LAK on r2SCAN geometries gives an O atom (of a hydroxyl; neighbours Ga at 1.95 Å (which has 5 O), Zn at 2.07 Å (5 O); H at 0.976 Å; 0.98 Å from the defect) at an O vacancy holding two H (charge +2; as one H on metal and a hydroxyl; the missing O was bonded to 2 Ga and 1 Zn; nearest metals Ga at 1.5 Å, Zn at 2.4 Å, Ga at 2.5 Å, Zn at 3.1 Å and Zn at 3.3 Å) in amorphous Ga-Zn oxide (Ga:Zn = 1:1) (remark: such values missed their lab check; a learned potential made the glass; the sign means little, as η is near 1) a quadrupole coupling C_Q of ¹⁷O of -6.23 MHz and a field-gradient asymmetry η of 0.93. HISS gives O vacancy with added N near the amorphous Al2O3/amorphous InGaZnO4 interface (distance from interface 2 into the amorphous Al2O3: 0.4 Å) (remark: one site in one model; includes a wider rearrangement of the stack; an unsure charge correction; the same calculation in HSE06 missed its lab check) a transition level above valence band of amorphous InGaZnO4 (+5/+4) of 1.56 eV. HISS gives the complex formed by interstitial O and a Hf atom occupying an In lattice site (O_i–Hf_In) in monoclinic indium gallium zinc oxide (P2/m) (cation-ordered structure, In site coordinated by 6 O, average distance 2.19 Å, total magnetic moment 1 μB for q = 0 and 0 μB for q = -1) (remark: one charge is never the lowest (negative U); such barriers missed their lab check, and real ones can be far lower) a classical capture barrier from the configuration-coordinate curves (electron capture at charge 0) of 0.05 eV, a Marcus capture barrier (electron capture at charge 0) of 0.03 eV, a classical capture barrier from the configuration-coordinate curves (hole capture at charge -1) of 0.45 eV and a Marcus capture barrier (hole capture at charge -1) of 0.18 eV. r2SCAN+rVV10 predicts that ZrO2:(La,H) in the polar Pca2₁ phase, 3.12% cation-site La and 1.56% anion-site H (no applied stress, one SQS realization with cell contents Zr31LaO63H) has an effective coordination number of La of 7.0, a mean bond length of La of 2.365 Å, an effective coordination number of Zr of 6.7, a mean bond length of Zr of 2.146 Å, an effective coordination number of O of 3.4 and a mean bond length of O of 2.148 Å. r2SCAN+rVV10 predicts that tetragonal SrTiO3(001), SrO-ended, hydroxylated and restructured, bearing OH bridged between two Sr as well as lattice OH, with 5.0 HCl nm⁻² adsorbed (1.21 nm^2 surface supercell) (remark: a rebuilt layer, which a real surface needn't reach; from a provisional projection) has a mean Cl-Sr ICOHP (added Cl bonded to 3 Sr) of -0.99 eV and a mean Cl-Sr bond order ICOBI (added Cl bonded to 3 Sr) of 0.14. rev-vdW-DF2 gives formation of cyclo[CH(O)CHCHCH2CHCH]* and H* from cyclo[CH(O)CHCH2CH2CHCH]* on the Rh(100) facet (remark: this method missed its lab check) an activation barrier from the adsorbed reactant of 0.20 eV. ωB97M-V//ωB97X-D3(BJ) predicts that gaseous Cr(C2H4)(CO)4 (name: tetracarbonyl(ethylene)chromium) has a Cr 3d share of the orbital emptied by vertical ionization of 69 %, a O 2p share of the orbital emptied by vertical ionization of 15 %, a C 2p share of the orbital emptied by vertical ionization of 12 % and a root-mean-square radius of the orbital emptied by vertical ionization of 1.5 Å. DFT-r2SCAN predicts that a Ga atom (bonded to 4 O; 3.98 Å from the defect) at interstitial H (charge +1; as a hydroxyl; nearest metals Zn at 2.3 Å, Ga at 2.4 Å, Zn at 2.8 Å, Ga at 3.0 Å and Ga at 3.1 Å) in amorphous Ga-Zn-O with Ga:Zn = 2:1 (remark: such values missed their lab check; a learned potential made the glass) has a quadrupole coupling C_Q of ⁷¹Ga of 14.7 MHz and a field-gradient asymmetry η of 0.41. LC-ωPBE-D3(BJ)/SMD//B3LYP-D4 predicts that the breaking of the Si–H bond in SiF3-H by aqueous NH2O⁻ (extra explicit waters: 3, etchant: 1 M, mechanism: associative) (remark: this method missed its lab check) has a Gibbs energy of the fourth transition state relative to the separated reactants (Si-H breaks and H transfer, 25 °C) of -38.9 kJ/mol and a Gibbs energy of the product complex relative to the separated reactants (25 °C) of -151.6 kJ/mol. LAK on r2SCAN geometries gives a Ga atom (bonded to 5 O; 3.66 Å from the defect) at an O vacancy holding two H (charge 0; as two H on metals; the missing O was bonded to 3 Ga; nearest metals Ga at 1.9 Å, Ga at 1.9 Å, Ga at 2.1 Å, Ga at 3.1 Å and Ga at 3.6 Å) in amorphous In-Ga-O with In:Ga = 1:5 (remark: such values missed their lab check; a learned potential made the glass) a quadrupole coupling C_Q of ⁷¹Ga of -23.6 MHz. DFT-HSE06 gives the complex formed by an O vacancy and a Hf atom occupying a Ga lattice site (VO–HfGa) in β-gallium sesquioxide (C2/m) (on the 6-fold O-coordinated Ga site (mean Ga–O 2.00 Å) and the 4-fold Ga-coordinated O site (mean O–Ga 2.01 Å), magnetic moment 1 μB in the +2 charge state and 0 μB in the +1 state, metastable configuration for charges +2 and +1) (remark: one charge is never the lowest (negative U); the pair isn't bound at some charges; such values missed their lab check) an emission width at 0 K (electron capture at charge +2) of 0.48 eV. ωB97M-V/SMD//B3LYP-D4 gives Si-Si bond cleavage in Si(SiH3)F2-SiH3 (a cluster model of silicon) by OH⁻ in aqueous solution (extra explicit waters: 2, etchant: 1 M, mechanism: associative) (remark: this method missed its lab check; no saddle was found, so a constrained structure stands in for it) an electronic energy of the first transition state relative to the separated reactants (Si-O forms) of -21.7 kJ/mol. ωB97X-D3(BJ) predicts that the gas-phase ligand-exchange TS for In(CH3)3 + SiCl(CH3)3 → In(CH3)2Cl + Si(CH3)4 (singlet-state reaction) has a magnitude of the imaginary frequency of 250 cm-1 and a total Hirshfeld charge on the first reactant's atoms of 0.01 e. TASK predicts that a V_O defect in the vicinity of the interface between a-Al2O3 and the (001) surface of SnO (site in the amorphous Al2O3 film, 6.1 Å off interface 2, CN = 3 (Al)) (remark: one site in one model; shallow levels aren't counted; a lower structure may be missing) has a stable charge with the Fermi level at the VBM of SnO of 2 e and a stable charge with the Fermi level at the CBM of SnO of 0.00 e. DFT-r2SCAN predicts that vacancy-mediated migration of Mg in trigonal Ni-Al compound Ni2Al3 (P-3m1) (substituting for Al, as a complex with a vacant Al site) (remark: this method missed its lab check; an upper bound) has an activation energy of diffusion at a fixed vacancy concentration of 0.76 eV. DFT-r2SCAN predicts that a Ga atom (bonded to 5 O; 3.66 Å from the defect) at an O vacancy (charge +2; the missing O was bonded to 2 In and 1 Zn; nearest metals In at 2.3 Å, Zn at 2.6 Å, Zn at 2.8 Å, In at 2.9 Å and Zn at 3.2 Å) in amorphous In-Ga-Zn oxide (In:Ga:Zn = 2:1:2) (remark: such values missed their lab check; a learned potential made the glass) has a quadrupole coupling C_Q of ⁷¹Ga of -22.3 MHz and a field-gradient asymmetry η of 0.78.